DFT results

polar orthorhombic (Pca21) HfO₂, in-plane cell vectors of the polar phase's (101) plane scaled by +1% biaxial strain, own orientation of lowest energy / HSE06 on r²SCAN+rVV10 geometries (remark: not checked against measurements) / shift of the highest occupied level from its position in the polar Pca2_1 film, using anion alignment -0.01 eV / conduction band minimum relative to that of the polar Pca21 film (aligned at the anions) 0.00 eV
monoclinic (P21/c) HfO2 with Ba on 3.12% of the cation sites and compensating vacancies on 1.56% of the O sites, clamped to the polar phase's (111) plane at 0% biaxial strain, in its own lowest orientation, one quasi-random Hf31BaO63 cell / HSE06 on r²SCAN+rVV10 geometries (remark: not checked against measurements; the monoclinic phase is strongly distorted) / shift of the highest occupied level from its position in the polar Pca2_1 film, using anion alignment -0.02 eV / conduction band minimum relative to that of the polar Pca21 film (aligned at the anions) -0.05 eV